Crystal	Case	Functional	Remark	Result
O vacancy holding two H in amorphous Ga-Zn oxide (Ga:Zn = 1:5)	averaged over sites	HSE06 + transition-state theory with r2SCAN prefactors	a learned potential made the glass; not checked against measurements	lg of the lowest-barrier 2 metal–H → H2 rate in s⁻¹, 0 charge state, 100 °C -12.9; lg of the lowest-barrier 2 metal–H → H2 rate in s⁻¹, 0 charge state, 250 °C -5.2; lg of the lowest-barrier 2 metal–H → H2 rate in s⁻¹, 0 charge state, 400 °C -0.9
interstitial molecular H2 in amorphous In-Ga-Zn-O with In:Ga:Zn of 4:2:3	mean over sites beside voids	DD-PBE0 + transition-state theory with r2SCAN prefactors	a learned potential made the glass; not checked against measurements	log10 of the lowest-barrier hop rate per second for H2 migration, charge 0, at 100 °C -5.6; log10 of the lowest-barrier hop rate per second for H2 migration, charge 0, at 250 °C -0.4; log10 of the lowest-barrier hop rate per second for H2 migration, charge 0, at 400 °C 2.5
V_O in a-In-Nb-O (In:Nb = 5:1)	averaged over sites	HSE06 (relaxed in HSE06) + transition-state theory with r2SCAN prefactors	a learned potential made the glass; not checked against measurements; leaves out hops that are too fast for the theory, which lowers the mean	log10(k/s⁻¹) for the lowest-barrier vacancy jump at 100 °C, q = +2 5.0; log10(k/s⁻¹) for the lowest-barrier vacancy jump at 250 °C, q = +2 6.8; log10(k/s⁻¹) for the lowest-barrier vacancy jump at 400 °C, q = +2 8.2
interstitial O in amorphous In-Ga oxide (In:Ga = 1:5)	mean over sites	HSE06 (relaxed in HSE06) + transition-state theory with r2SCAN prefactors	a learned potential made the glass; not checked against measurements; a lower hop is often missed	log₁₀ of the minimum-barrier hop rate (per s) of the spare O²⁻ ion, charge -2, at 100 °C 1.4; log₁₀ of the minimum-barrier hop rate (per s) of the spare O²⁻ ion, charge -2, at 250 °C 4.8; log₁₀ of the minimum-barrier hop rate (per s) of the spare O²⁻ ion, charge -2, at 400 °C 6.7
substitutional chlorine impurity (Cl_O) in an amorphous oxide of Ga and Zn in the atomic ratio 5:1	averaged over sites	HSE06 + transition-state theory with r2SCAN prefactors	a learned potential made the glass; not checked against measurements; a lower hop is often missed; one hop doesn't show how mobile it is	log10 of the Cl hopping rate in s⁻¹ over the lowest barrier, charge state +1, at 100 °C -9.3; log10 of the Cl hopping rate in s⁻¹ over the lowest barrier, charge state +1, at 250 °C -2.9; log10 of the Cl hopping rate in s⁻¹ over the lowest barrier, charge state +1, at 400 °C 0.6
Cl_O defect in a-In-Ga-Zn-O with a cation ratio of In:Ga:Zn = 2:1:2	averaged over sites	DD-PBE0 + transition-state theory with r2SCAN prefactors	a learned potential made the glass; not checked against measurements; a lower hop is often missed; one hop doesn't show how mobile it is	log10 of the Cl hopping rate in s⁻¹ over the lowest barrier, charge state +1, at 100 °C -6.1; log10 of the Cl hopping rate in s⁻¹ over the lowest barrier, charge state +1, at 250 °C -0.8; log10 of the Cl hopping rate in s⁻¹ over the lowest barrier, charge state +1, at 400 °C 2.1
an O vacancy in amorphous In-La oxide (In:La = 5:1)	mean over sites	HISS + transition-state theory with r2SCAN prefactors	a learned potential made the glass; not checked against measurements; leaves out hops that are too fast for the theory, which lowers the mean	log10(k/s⁻¹) for the lowest-barrier vacancy jump at 100 °C, q = +2 7.3; log10(k/s⁻¹) for the lowest-barrier vacancy jump at 250 °C, q = +2 8.9
an O vacancy holding one H in amorphous In-Sn-Zn oxide (In:Sn:Zn = 1:1:1)	mean over sites	r2SCAN + transition-state theory	a learned potential made the glass; not checked against measurements; in r2SCAN it would probably ionise first at some sites	log10 of the jump rate in Hz at 100 °C, lowest-barrier H hop between metal neighbours, charge state +1 -13.6; log10 of the jump rate in Hz at 250 °C, lowest-barrier H hop between metal neighbours, charge state +1 -5.8; log10 of the jump rate in Hz at 400 °C, lowest-barrier H hop between metal neighbours, charge state +1 -1.5
Cl at an interstitial site in amorphous In-Ga-Zn oxide (In:Ga:Zn = 3:2:1 at. ratio)	averaged over sites	HSE06 + transition-state theory with r2SCAN prefactors	a learned potential made the glass; not checked against measurements; a lower hop is often missed; one hop doesn't show how mobile it is	log10 of the Cl hopping rate in s⁻¹ over the lowest barrier, charge state -1, at 100 °C -5.0; log10 of the Cl hopping rate in s⁻¹ over the lowest barrier, charge state -1, at 250 °C 0.1; log10 of the Cl hopping rate in s⁻¹ over the lowest barrier, charge state -1, at 400 °C 2.9
hydrogen interstitial in low-density a-InGaZnO4 with a density of 4.75 g cm⁻³	averaged over sites	HSE06 + transition-state theory with r2SCAN prefactors	a learned potential made the glass; not checked against measurements; leaves out hops that are too fast for the theory, which lowers the mean	order of magnitude (log10) of the per-second rate at which the proton moves to another O by its lowest-barrier hop at 250 °C, charge state +1 6.2; order of magnitude (log10) of the per-second rate at which the proton moves to another O by its lowest-barrier hop at 400 °C, charge state +1 7.7
Cl_O defect in amorphous In2O3	averaged over sites	HSE06 (relaxed in HSE06) + transition-state theory with r2SCAN prefactors	a learned potential made the glass; not checked against measurements; a lower hop is often missed; one hop doesn't show how mobile it is	log10 of the Cl hopping rate in s⁻¹ over the lowest barrier, charge state +1, at 100 °C -1.2; log10 of the Cl hopping rate in s⁻¹ over the lowest barrier, charge state +1, at 250 °C 3.0; log10 of the Cl hopping rate in s⁻¹ over the lowest barrier, charge state +1, at 400 °C 5.3
Cl_O defect in a-In-Ga-Zn-O with a cation ratio of In:Ga:Zn = 2:3:1	averaged over sites	DD-PBE0 + transition-state theory with r2SCAN prefactors	a learned potential made the glass; not checked against measurements; a lower hop is often missed; one hop doesn't show how mobile it is	log10 of the Cl hopping rate in s⁻¹ over the lowest barrier, charge state +1, at 100 °C -4.1; log10 of the Cl hopping rate in s⁻¹ over the lowest barrier, charge state +1, at 250 °C 0.9; log10 of the Cl hopping rate in s⁻¹ over the lowest barrier, charge state +1, at 400 °C 3.7
an O vacancy in amorphous Ga2O3	mean over sites	HSE06 (relaxed in HSE06) + transition-state theory with r2SCAN prefactors	a learned potential made the glass; not checked against measurements; in r2SCAN it would probably ionise first at most sites; a larger cell would probably lower r2SCAN's barrier at most sites	log10(k/s⁻¹) for the lowest-barrier vacancy jump at 400 °C, q = 0 -0.3
O at an interstitial site in amorphous In-Ga-Zn oxide (In:Ga:Zn = 5:1:3 at. ratio)	averaged over sites	r2SCAN + transition-state theory	a learned potential made the glass; not checked against measurements; it may sooner change its charge at most sites; a lower hop is often missed	log10 of the lowest-barrier hop rate per second, charge 0, O-O bond passing to another pair of O, at 100 °C -0.7; log10 of the lowest-barrier hop rate per second, charge 0, O-O bond passing to another pair of O, at 250 °C 3.2; log10 of the lowest-barrier hop rate per second, charge 0, O-O bond passing to another pair of O, at 400 °C 5.4
O vacancy decorated with a single H in a-In-Ga-Sn-Zn-O (In:Ga:Sn:Zn = 2:1:1:2)	averaged over sites	HSE06 (relaxed in HSE06) + transition-state theory with r2SCAN prefactors	a learned potential made the glass; not checked against measurements; in r2SCAN it would probably ionise first at some sites	log10(k/s⁻¹) for the lowest-barrier M–H → hydroxyl conversion at 100 °C, q = +1 -3.4; log10(k/s⁻¹) for the lowest-barrier M–H → hydroxyl conversion at 250 °C, q = +1 1.3; log10(k/s⁻¹) for the lowest-barrier M–H → hydroxyl conversion at 400 °C, q = +1 3.9
V_O in a-In-Al-O (In:Al = 2:1)	averaged over sites	DD-PBE0 + transition-state theory with r2SCAN prefactors	a learned potential made the glass; not checked against measurements; leaves out hops that are too fast for the theory, which lowers the mean	log10(k/s⁻¹) for the lowest-barrier vacancy jump at 400 °C, q = +2 8.5
a-In-Zn-O (In:Zn = 1:1) containing an F_i defect	averaged over sites	HISS + transition-state theory with r2SCAN prefactors	a learned potential made the glass; not checked against measurements; a lower hop is often missed; one hop doesn't show how mobile it is; leaves out hops that are too fast for the theory, which lowers the mean	log10 of the F hopping rate in s⁻¹ over the lowest barrier, charge state -1, at 100 °C -2.1; log10 of the F hopping rate in s⁻¹ over the lowest barrier, charge state -1, at 250 °C 2.1; log10 of the F hopping rate in s⁻¹ over the lowest barrier, charge state -1, at 400 °C 4.4
V_O containing one H in amorphous In_3W_1Zn_2O_x	averaged over sites	DD-PBE0 + transition-state theory with r2SCAN prefactors	a learned potential made the glass; not checked against measurements	log10 of the jump rate in Hz at 100 °C, lowest-barrier H hop between metal neighbours, charge state +1 -4.9; log10 of the jump rate in Hz at 250 °C, lowest-barrier H hop between metal neighbours, charge state +1 0.1; log10 of the jump rate in Hz at 400 °C, lowest-barrier H hop between metal neighbours, charge state +1 2.8
H_O in a-InSiO (In:Si = 14:1)	averaged over sites	r2SCAN + transition-state theory	a learned potential made the glass; not checked against measurements; in r2SCAN it would probably ionise first at some sites	log10(k/s⁻¹) for the lowest-barrier M–H → hydroxyl conversion at 100 °C, q = +1 0.2; log10(k/s⁻¹) for the lowest-barrier M–H → hydroxyl conversion at 250 °C, q = +1 3.8; log10(k/s⁻¹) for the lowest-barrier M–H → hydroxyl conversion at 400 °C, q = +1 5.9
V_O containing one H in amorphous In_3Sn_1Zn_2O_x	averaged over sites	DD-PBE0 + transition-state theory with r2SCAN prefactors	a learned potential made the glass; not checked against measurements; in r2SCAN it would probably ionise first at some sites	log10(k/s⁻¹) for the lowest-barrier M–H → hydroxyl conversion at 100 °C, q = +1 -1.7; log10(k/s⁻¹) for the lowest-barrier M–H → hydroxyl conversion at 250 °C, q = +1 2.5
H_O in a-InScO (In:Sc = 5:1)	averaged over sites	DD-PBE0 + transition-state theory with r2SCAN prefactors	a learned potential made the glass; not checked against measurements; in r2SCAN it would probably ionise first at some sites	log10(k/s⁻¹) for the lowest-barrier M–H → hydroxyl conversion at 100 °C, q = +1 -6.0; log10(k/s⁻¹) for the lowest-barrier M–H → hydroxyl conversion at 250 °C, q = +1 -0.5; log10(k/s⁻¹) for the lowest-barrier M–H → hydroxyl conversion at 400 °C, q = +1 2.6
O at an interstitial site in amorphous In-Ga-Zn oxide (In:Ga:Zn = 2:1:3 at. ratio)	averaged over sites	HSE06 (relaxed in HSE06) + transition-state theory with r2SCAN prefactors	a learned potential made the glass; not checked against measurements; it may sooner change its charge at some sites; a lower hop is often missed	log₁₀ of the minimum-barrier hop rate (per s) of the spare O²⁻ ion, charge -2, at 100 °C -0.2; log₁₀ of the minimum-barrier hop rate (per s) of the spare O²⁻ ion, charge -2, at 250 °C 3.5; log₁₀ of the minimum-barrier hop rate (per s) of the spare O²⁻ ion, charge -2, at 400 °C 5.6
interstitial molecular N2 in amorphous In-Ga-Zn-O with In:Ga:Zn of 5:1:6	mean over sites beside voids	HISS + transition-state theory with r2SCAN prefactors	a learned potential made the glass; not checked against measurements; a lower hop is often missed; one hop doesn't show how mobile it is	log10 of the lowest-barrier hop rate per second for N2 migration, charge 0, at 100 °C -11.3; log10 of the lowest-barrier hop rate per second for N2 migration, charge 0, at 250 °C -4.3; log10 of the lowest-barrier hop rate per second for N2 migration, charge 0, at 400 °C -0.4
amorphous In-Ga-O (In:Ga = 1:1) containing one interstitial N2 molecule	mean over sites beside voids	HSE06 (relaxed in HSE06) + transition-state theory with r2SCAN prefactors	a learned potential made the glass; not checked against measurements; a lower hop is often missed; one hop doesn't show how mobile it is	log10 of the lowest-barrier hop rate per second for N2 migration, charge 0, at 100 °C -15.6; log10 of the lowest-barrier hop rate per second for N2 migration, charge 0, at 250 °C -7.5; log10 of the lowest-barrier hop rate per second for N2 migration, charge 0, at 400 °C -3.1
a-Ga-Zn-O (Ga:Zn = 1:1) containing an O_i defect	averaged over sites	HISS + transition-state theory with r2SCAN prefactors	a learned potential made the glass; not checked against measurements; it may sooner change its charge at most sites; a lower hop is often missed	log10 of the lowest-barrier hop rate per second, charge 0, O-O bond passing to another pair of O, at 100 °C -10.3; log10 of the lowest-barrier hop rate per second, charge 0, O-O bond passing to another pair of O, at 250 °C -3.6; log10 of the lowest-barrier hop rate per second, charge 0, O-O bond passing to another pair of O, at 400 °C 0.1